Calculated properties

- orthorhombic MgHfTi [Cmcm, orthorhombic]: DFT (r2SCAN) worst-axis resistivity scaling figure of merit ρ_0 × λ 24.6 ×10⁻¹⁶ Ω m²
- hexagonal La6FeGe2 [P-62m, hexagonal]: DFT (r2SCAN) worst-axis resistivity scaling figure of merit ρ_0 × λ 57.2 ×10⁻¹⁶ Ω m²